Simulation summary

Q: What does r2SCAN meta-GGA give for TaNb₆N₇ [R3̄, #148] (6 GPa)?
A: The relative volume change is -1.841 %.

Q: What does DFT (PBEsol) give for TlGaSeTe [P4mm, #99] (6 GPa)?
A: The relative volume change is -12.78 %.

Q: What does r²SCAN+D3(BJ) give for In₂Al₂N₃Sb [P3m1, #156] (2 GPa)?
A: The relative volume change is -2.490 %.

Q: What does DFT (PBEsol) give for ordered Si₀.₅Ge₀.₅ [P3m1, #156] (1 GPa)?
A: The relative volume change is -1.173 %.

Task: estimate the DFT (PBE) result for CoCuAl2 [P4/mmm] (at 2.5 GPa).
Answer: relative volume change -1.699 %

Task: estimate the PBE+D3(BJ) result for InAl₅N₃As₃ [P3m1, #156] (2 GPa).
Answer: relative volume change -2.508 %

Q: What does DFT (PBEsol) give for ZnAuAlO₄ [R3m, #160] (4 GPa)?
A: The relative volume change is -2.084 %.

Q: What does r2SCAN meta-GGA give for HfSn3O8 [I-42m] (at 7.5 GPa)?
A: The relative volume change is -3.768 %.

Q: What does DFT (PBEsol) give for HgAlO₂ [R3̄m, #166] (8 GPa)?
A: The relative volume change is -5.109 %.

Q: What does DFT-LDA give for Al₂NP [P3m1, #156] (3 GPa)?
A: The relative volume change is -2.345 %.

Q: What does PBE+D3(BJ) give for SiGeN₂F₂ [Cmmm, #65] (6 GPa)?
A: The relative volume change is -5.398 %.

Q: What does DFT (PBE) give for tetragonal perovskite PTO (8 GPa)?
A: The relative volume change is -13.35 %.

Task: estimate the r²SCAN+D3(BJ) result for InBN₂ [R3, #146] (2.5 GPa).
Answer: relative volume change -3.060 %

Q: What does DFT (PBE) give for hexagonal Mg2Ni [P6222] (at 20 GPa)?
A: The relative volume change is -18.16 %.

Task: estimate the r2SCAN meta-GGA result for ScZn₂Se₃F [P6̄m2, #187] (4 GPa).
Answer: relative volume change -3.877 %

Task: estimate the r²SCAN+D3(BJ) result for ZrReS2Te2 [P-6m2] (at 0.5 GPa).
Answer: relative volume change -1.376 %

Task: estimate the DFT (PBE) result for Sr2Hg2CTe [P-6] (at 1 GPa).
Answer: relative volume change -2.598 %

Task: estimate the DFT (PBEsol) result for TaNiAl₂ [I4/mmm, #139] (4.5 GPa).
Answer: relative volume change -2.687 %

Q: What does DFT (PBE) give for TiVMoN₃ [P3m1, #156] (3 GPa)?
A: The relative volume change is -0.954 %.

Q: What does DFT (PBE) give for Pb₂ScBiO₆ [P4/mmm, #123] (6 GPa)?
A: The relative volume change is -4.387 %.

Task: estimate the DFT (PBEsol) result for chromium nitride [I4/mmm, #139] (2.5 GPa).
Answer: relative volume change -0.903 %

Task: estimate the r2SCAN meta-GGA result for RuCoSi₄ [R3̄m, #166] (20 GPa).
Answer: relative volume change -8.329 %

Q: What does DFT (PBE) give for PbSn [I4̄m2, #119] (1 GPa)?
A: The relative volume change is -2.277 %.

Q: What does DFT (PBEsol) give for CuIn2PS2 [I-4m2] (at 4.5 GPa)?
A: The relative volume change is -5.396 %.